DFT results

When electron-impact ion-pair formation from gas-phase PtOBr2 giving PtOBr⁺ and Br⁻ is calculated with CCSD(T)//ωB97X-D3(BJ) (remark: not checked against measurements; a ground state's spin is unsure), the 0 K thermochemical threshold energy is 8.58 eV. We ran r²SCAN-D4//ωB97X-D3(BJ) on the gas-phase ion-pair formation e⁻ + Zr(OtBu)3 → Zr(OtBu)2⁺ + OtBu⁻ + e⁻ (remark: not checked against measurements) and found that its 0 K thermochemical threshold energy is 8.83 eV. When electron-impact ion-pair formation from gas-phase AlH(OH)2 giving Al(OH)2⁺ and H⁻ is calculated with CCSD(T)//ωB97X-D3(BJ) (remark: not checked against measurements; a structure keeps a stray imaginary mode), the 0 K thermochemical threshold energy is 10.20 eV. When the process CoOCl(g) + e⁻ → CoO(g) + Cl⁺(g) + 2e⁻ is calculated with ωB97M-V//ωB97X-D3(BJ) (remark: not checked against measurements), the 0 K thermochemical threshold energy is 16.94 eV. When the gas-phase dissociative electron attachment e⁻ + InCl2(NEtMe) → InCl2⁻ + NEtMe is calculated with PBE0-D3(BJ)//ωB97X-D3(BJ) (remark: not checked against measurements), the 0 K thermochemical threshold energy is -1.01 eV. We ran r²SCAN-D4//ωB97X-D3(BJ) on the formation of the loosely bound complex CHF2CF2CHF⁻ and a free F atom by DEA to CHF2CF2CHF2 in the gas phase (parent molecule: 1,1,2,2,3,3-hexafluoropropane) (remark: not checked against measurements) and found that its 0 K thermochemical threshold energy is 2.52 eV. When the gas-phase dissociative electron attachment e⁻ + InMe(OMe)2 → In(OMe)2 + CH3⁻ is calculated with PBE0-D3(BJ)//ωB97X-D3(BJ) (remark: not checked against measurements), the 0 K thermochemical threshold energy is 2.55 eV. We ran r²SCAN-D4//ωB97X-D3(BJ) on the electron-induced breakup of a free As(O)H2 molecule into structurally rearranged As(O)H⁺, a neutral hydrogen atom and 2 outgoing electrons (remark: not checked against measurements) and found that its 0 K thermochemical threshold energy is 10.10 eV. We ran CCSD(T)//ωB97X-D3(BJ) on the gas-phase dissociative electron attachment e⁻ + MoF4Cl → MoF3Cl⁻ + F (remark: not checked against measurements; some of this molecule's thresholds have a large triples correction) and found that its 0 K thermochemical threshold energy is 1.31 eV. We ran PBE0-D3(BJ)//ωB97X-D3(BJ) on the gas-phase ion-pair formation e⁻ + Hf(MeCp)Me → HfMe⁺ + MeCp⁻ + e⁻ (remark: not checked against measurements) and found that its 0 K thermochemical threshold energy is 9.11 eV. When the gas-phase dissociative electron attachment e⁻ + ZnMe(NiPr2) → ZnMe + NiPr2⁻ is calculated with ωB97M-V//ωB97X-D3(BJ) (remark: not checked against measurements), the 0 K thermochemical threshold energy is 2.37 eV. We ran CCSD(T)//ωB97X-D3(BJ) on the gas-phase reaction e + TiF(OH)2 → OH⁺ + TiF(OH) + 2e (remark: not checked against measurements) and found that its 0 K thermochemical threshold energy is 18.24 eV. When the gas-phase dissociative electron attachment e⁻ + Sn(acac)2 → Sn(acac)⁻ + acac (acac: acetylacetonato) is calculated with B2GP-PLYP-D3(BJ)//ωB97X-D3(BJ) (remark: not checked against measurements; a ground state's spin is unsure), the 0 K thermochemical threshold energy is 3.37 eV. When the gas-phase dissociative electron attachment e⁻ + TiMe4 → TiMe3⁻ + CH3 is calculated with ωB97M-V//ωB97X-D3(BJ) (remark: not checked against measurements; a ground state's spin is unsure), the 0 K thermochemical threshold energy is 2.08 eV. When the gas-phase dissociative ionization e⁻ + iBu → Me2C=CH2⁺ + H + 2 e⁻ (parent molecule: isobutyl radical) is calculated with ωB97M-V//ωB97X-D3(BJ) (remark: not checked against measurements), the 0 K thermochemical threshold energy is 10.17 eV. When the gas-phase dissociative electron attachment e⁻ + ZrCl2(NEtMe) → ZrCl(NEtMe) + Cl⁻ is calculated with B2GP-PLYP-D3(BJ)//ωB97X-D3(BJ) (remark: not checked against measurements; a ground state's spin is unsure), the 0 K thermochemical threshold energy is 1.95 eV. We ran ωB97M-V//ωB97X-D3(BJ) on electron-impact ion-pair formation from gas-phase AlH2(PH3) giving AlH(PH3)⁺ and H⁻ (remark: not checked against measurements) and found that its 0 K thermochemical threshold energy is 8.50 eV. We ran r²SCAN-D4//ωB97X-D3(BJ) on the gas-phase dissociative electron attachment e⁻ + Ni(dmamp) → Ni⁻ + dmamp (dmamp: 1-dimethylamino-2-methyl-2-propoxo) (remark: not checked against measurements; the double hybrid and the other functionals disagree) and found that its 0 K thermochemical threshold energy is 2.56 eV. When the gas-phase ion-pair formation e⁻ + InMe2(NCO) → InMe2⁺ + NCO⁻ + e⁻ is calculated with B2GP-PLYP-D3(BJ)//ωB97X-D3(BJ) (remark: not checked against measurements), the 0 K thermochemical threshold energy is 6.49 eV. We ran r²SCAN-D4//ωB97X-D3(BJ) on the gas-phase ion-pair formation e⁻ + Nb(SiH3)F4 → Nb(SiH3)F3⁺ + F⁻ + e⁻ (remark: not checked against measurements; a ground state's spin is unsure) and found that its 0 K thermochemical threshold energy is 9.85 eV. When the gas-phase dissociative electron attachment e⁻ + BOCl2 → BOCl⁻ + Cl is calculated with CCSD(T)//ωB97X-D3(BJ) (remark: not checked against measurements), the 0 K thermochemical threshold energy is 0.82 eV. When the gas-phase dissociative electron attachment e⁻ + HfCl2(OH) → HfCl(OH) + Cl⁻ is calculated with ωB97M-V//ωB97X-D3(BJ) (remark: not checked against measurements; the spin-orbit correction may lower a closed shell slightly too much), the 0 K thermochemical threshold energy is 1.45 eV. We ran CCSD(T)//ωB97X-D3(BJ) on the gas-phase ion-pair formation e⁻ + GaMe2(NH2) → GaMe2⁺ + NH2⁻ + e⁻ (remark: not checked against measurements) and found that its 0 K thermochemical threshold energy is 9.29 eV. We ran CCSD(T)//ωB97X-D3(BJ) on the gas-phase dissociative ionization e⁻ + SiMe2Br2 → SiMeBr2 + CH3⁺ + 2 e⁻ (remark: not checked against measurements) and found that its 0 K thermochemical threshold energy is 13.71 eV. We ran B2GP-PLYP-D3(BJ)//ωB97X-D3(BJ) on the gas-phase dissociative ionization e⁻ + GeCl4(py) → GeCl4⁺ + pyridine + 2 e⁻ (py: pyridine) (remark: not checked against measurements) and found that its 0 K thermochemical threshold energy is 11.54 eV. When the gas-phase ion-pair formation e⁻ + BCl2(OtBu) → BCl(OtBu)⁺ + Cl⁻ + e⁻ is calculated with ωB97M-V//ωB97X-D3(BJ) (remark: not checked against measurements), the 0 K thermochemical threshold energy is 7.51 eV. We ran B2GP-PLYP-D3(BJ)//ωB97X-D3(BJ) on the gas-phase dissociative ionization e⁻ + AlMe2(OH2) → AlMe2⁺ + H2O + 2 e⁻ (remark: not checked against measurements) and found that its 0 K thermochemical threshold energy is 6.59 eV. We ran B2GP-PLYP-D3(BJ)//ωB97X-D3(BJ) on the gas-phase ion-pair formation e⁻ + B(OMe)2 → B(OMe)⁺ + OCH3⁻ + e⁻ (remark: not checked against measurements) and found that its 0 K thermochemical threshold energy is 11.01 eV. We ran CCSD(T)//ωB97X-D3(BJ) on the gas-phase ion-pair formation e⁻ + CoCl(NH2) → Co(NH2)⁺ + Cl⁻ + e⁻ (remark: not checked against measurements) and found that its 0 K thermochemical threshold energy is 8.33 eV. We ran B2GP-PLYP-D3(BJ)//ωB97X-D3(BJ) on the gas-phase electron-impact dissociative ionization e + TiF2Cl → TiFCl⁺ + F + 2e (remark: not checked against measurements) and found that its 0 K thermochemical threshold energy is 14.20 eV. We ran PBE0-D3(BJ)//ωB97X-D3(BJ) on the gas-phase dissociative ionization e⁻ + MgCpH → MgH + Cp⁺ + 2 e⁻ (remark: not checked against measurements) and found that its 0 K thermochemical threshold energy is 11.78 eV. We ran PBE0-D3(BJ)//ωB97X-D3(BJ) on dissociative electron attachment to gas-phase MoF5(SH) forming SH⁻ and MoF5 (remark: not checked against measurements) and found that its 0 K thermochemical threshold energy is -0.93 eV.